Compound & Case & Theory & Remark & Quadrupole coupling C_Q of ⁷¹Ga [MHz] & Field-gradient asymmetry η \\
\hline
a-InGaZnO$_4$ model prepared by cooling at 3 K/ps & Ga atom (bonded to 4 O; 3.95 Å from the defect) at an O vacancy holding one H (charge +1; as H on metal; the missing O was bonded to 1 In, 1 Ga and 1 Zn; nearest metals Zn at 1.8 Å, In at 2.0 Å, Ga at 2.5 Å, Ga at 3.3 Å and In at 3.7 Å) & r²SCAN & such values missed their lab check; a learned potential made the glass & -20.9 & 0.59 \\